DFT results

monoclinic Mo1 W3 (space group C2/m, monoclinic), Ta at the Mo position, 1 out of 8 | DFT-r2SCAN | cell length a 10.50 Å | lattice constant b 8.961 Å | c lattice constant 2.747 Å | mean distance between the dopant and its 8 nearest neighbours 2.762 Å | per-atom volume change ΔV/V0 0.388 %